Compound, Symmetry, measured, Theory, Result
Mg2ZnTe3, "Cmc21, No. 36", -, r²SCAN, density 4.29 g cm⁻³; formation energy ΔEcp relative to the most competing phases 12 meV per atom; cohesive energy 2.84 eV per atom
Ta5N3, "P63/mmc, No. 194", -, r²SCAN, density 15.40 g cm⁻³; formation energy ΔEcp relative to the most competing phases 202 meV per atom; cohesive energy 7.68 eV per atom; electronic density of states at the Fermi level N(EF) 0.50 per eV per atom
La2WO5, "P42/m, No. 84", -, r²SCAN, density 7.36 g cm⁻³; formation energy ΔEcp relative to the most competing phases 124 meV per atom; cohesive energy 6.86 eV per atom
CuCrTiO4, P63, -, r2SCAN+U, density 4.99 g cm⁻³; formation energy ΔEcp relative to the most competing phases 88 meV per atom
quadruple perovskite CaCu3Fe4O12, "Im-3, No. 204", -, r2SCAN+U, density 5.42 g cm⁻³; formation energy ΔEcp relative to the most competing phases 44 meV per atom; electronic density of states at the Fermi level N(EF) 0.20 per eV per atom
Li12Ba6Fe6InAl5As16P2, Pmm2, -, r²SCAN, density 4.65 g cm⁻³; formation energy ΔEcp relative to the most competing phases 16 meV per atom; cohesive energy 3.59 eV per atom; electronic density of states at the Fermi level N(EF) 0.02 per eV per atom
Ta2Te5, P63/mmc, -, r2SCAN+rVV10, density 8.23 g cm⁻³; formation energy ΔEcp relative to the most competing phases 176 meV per atom; cohesive energy 4.38 eV per atom; electronic density of states at the Fermi level N(EF) 0.71 per eV per atom
alpha-nickel sulphide, -, "density 5.5 g/cm³ (NiAs type); NiS (millerite, R3m): cohesive energy 4.12 eV per atom", r2SCAN+rVV10, density 5.43 g cm⁻³; cohesive energy 4.50 eV per atom